Calculated properties

## amorphous carbon-doped silicon oxide (SiCOH) with a methyl/Si molar ratio of one third (represented by Si30C10O55H30), one H2 molecule, one cell, at the bottleneck, ring composition Si11O11, d(center–nearest atom, pristine glass) = 1.76 Å, contact d_min = 2.01 Å (H···H)
PBE0-D3(BJ) on r2SCAN+rVV10 geometries results
remark: not checked against measurements; the glass is a bond-switching model
barrier to permeation (highest point of the easiest path through the glass, relative to the free gas): 0.28 eV
barrier to diffusion (highest point of the easiest path through the glass, relative to the lowest site): 0.41 eV